Computed values

* Ni2O24P6V3W (P1): r2SCAN+U stiffness matrix element C24 -1.2 GPa, stiffness matrix element C25 2.1 GPa, stiffness matrix element C26 -18.6 GPa, stiffness matrix element C34 -14.0 GPa, stiffness matrix element C35 -20.8 GPa, stiffness matrix element C36 -4.3 GPa